| Formula | Symmetry | System | Functional | Remark | Result |
|---|---|---|---|---|---|
| Ru2Al3 | No. 139 | B interstitial, under 1 bar each of B2H6 and H2, if no compound forms | PBEsol on rescaled r2SCAN geometries | not checked against measurements | log₁₀ ceq (dissolved B atoms per host atom, T = 100 °C) -6.0 |
| Ta | No. 229 | B trapped at a vacancy, vacancies in equilibrium, under 1 bar each of B2H6 and H2, if no compound forms | RPBE on rescaled r2SCAN geometries | not checked against measurements | log₁₀ ceq (dissolved B atoms per host atom, T = 100 °C) -16.7; log₁₀ ceq (dissolved B atoms per host atom, T = 400 °C) -6.1 |
| Ti2AlN | No. 194 | B interstitial, under 1 bar each of B2H6 and H2, if no compound forms | PBEsol on rescaled r2SCAN geometries | not checked against measurements; beyond the dilute limit, so only a formal value | log₁₀ ceq (dissolved B atoms per host atom, T = 400 °C) -1.4; log₁₀ ceq (dissolved B atoms per host atom, T = 800 °C) 1.1 |
| Fe | No. 229 | B interstitial, ferromagnetic, under 1 bar each of B2H6 and H2, if no compound forms | PBEsol on rescaled RPBE geometries | the same calculation in RPBE missed its lab check on heats of solution; beyond the dilute limit, so only a formal value | log₁₀ ceq (dissolved B atoms per host atom, T = 400 °C) -1.3; log₁₀ ceq (dissolved B atoms per host atom, T = 800 °C) 1.3 |